Simulation summary

Te<sub>2</sub>O<sub>5</sub> [P2<sub>1</sub>, monoclinic] / r²SCAN (remark: signs depend on the cell's orientation) / piezoelectric stress coefficient (e34) 0.91 C/m² / piezoelectric stress coefficient (e36) -0.09 C/m²
tetragonal Ag2CuTaTe4 [P-42m] / r2SCAN+rVV10 and r2SCAN (remark: signs depend on the cell's orientation) / piezoelectric stress coefficient (e14) 0.10 C/m² / piezoelectric stress coefficient (e36) 0.10 C/m²